Computed values

Y3Sc3SiSe3S2 (P1); r2SCAN; mean distance from Sc to its 6 nearest neighbours 2.751 Å
Al1 In1 N4 Sc1 Y1 (P2/m, no. 10); HSE06; mean distance from Sc to its 6 nearest neighbours 2.231 Å; mean distance from Al to its 6 nearest neighbours 2.161 Å
Y2Sc2GeBiTe2 (P2/m); r2SCAN; mean distance from Sc to its 6 nearest neighbours 3.022 Å; mean distance from Y to its 6 nearest neighbours 3.014 Å
Mg3Sc2SiO8 (Cm); HSE06; mean distance from Sc to its 6 nearest neighbours 2.144 Å